Calculated properties

[B2GP-PLYP-D3(BJ)//ωB97X-D3(BJ)] gaseous GeMe3(NEt2), name: (diethylamino)trimethylgermane (remark: not checked against measurements): VIE = 7.50 eV, adiabatic ionisation energy = 7.05 eV
[ωB97M-V//ωB97X-D3(BJ)] gas-phase oxidative addition of HCl to PtCl₂(CO) to form PtHCl₃(CO) (remark: this method missed its lab check on activation energies): activation enthalpy ΔH‡ at 298 K for the singlet pathway from isolated reactants = 15.1 kJ mol⁻¹
[HSE06 (partly with r2SCAN force constants) + T-matrix and Boltzmann transport] zinc-blende BP [F-43m], Ta on B's site, neutral, 2 unpaired electrons, 1e20 defects/cm³ (remark: the same calculation in r2SCAN missed its lab check; leaves out scattering by the defect's spin or reorientation; from a small supercell, whose images affect the defect strongly): phonon thermal conductivity at 300 K with the defect's mass mismatch but unchanged force constants = 133 W/(m·K), lattice thermal conductivity κL at 300 K including only the force-constant perturbation of the defect = 175 W/(m·K)
[r2SCAN+rVV10] Pca2_1 Hf₀.₅Zr₀.₅O₂(001) ferroelectric capacitor with Mo(001) electrodes under short-circuit boundary conditions, 8 cation planes thick, ordered alloy, bcc Mo strained to fit the film, abrupt single-domain model, polarization counted from cubic fluorite, at the interface that the polarization points toward (remark: not checked against measurements; the electrode is strained by up to 5.6%): Hf(film)–Mo(electrode) contacts per unit interface area = 15.1 per nm², shortest distance from a film hafnium atom to an electrode molybdenum atom = 2.88 angstrom, average length of interfacial contacts between Hf atoms of the film and Mo atoms of the electrode = 3.34 angstrom
[r2SCAN+rVV10] lone Y atom on free-standing graphene with a divacancy edge-decorated by one H per rim atom (4 rim atoms) (remark: not checked against measurements): penetration barrier through the sheet from the landing site = 1.84 eV, ΔE‡ for passage through the sheet from the most stable site = 2.13 eV
[ωB97X-D3(BJ)] gaseous Co(MeCp)(CO)2⁺, doublet, cation of: dicarbonyl(methylcyclopentadienyl)cobalt: Co Hirshfeld charge = 0.18 e, Hirshfeld partial charge of the methylcyclopentadienyl (MeCp) ligand = 0.44 e, Hirshfeld charge per carbonyl ligand = 0.18 e, Hirshfeld spin population on the Co atom = 1.00, Hirshfeld ρ_spin(MeCp) = -0.02, spin population of each coordinated CO from Hirshfeld analysis = 0.01
[HSE06 on r2SCAN geometries] a-InGaZnO (In:Ga:Zn = 1:3:6), O atom (bonded to 2 In and 1 Zn; 2.70 Å from the defect) at interstitial H (charge -1; as H on metal; nearest metals Zn at 1.7 Å, In at 1.8 Å, In at 2.7 Å, Zn at 3.3 Å and In at 3.4 Å) (remark: such values missed their lab check; a learned potential made the glass; usually not the lowest form at this charge): ¹⁷O quadrupole coupling C_Q (eQV_zz/h) = 4.00 MHz
[rev-vdW-DF2] Ta(CH3O)5 adsorbed on Al-terminated Al3Ta(110) precovered with 17.2 Al per nm², 1.86 nm² cell: shortest Ta-Al distance (adsorbate Ta, surface Al) = 2.89 angstrom, shortest O-Al distance (adsorbate O, surface Al) = 1.89 angstrom, max. Ta-O bond length (adsorbate) = 2.08 angstrom, max. C-O bond length (adsorbate) = 1.44 angstrom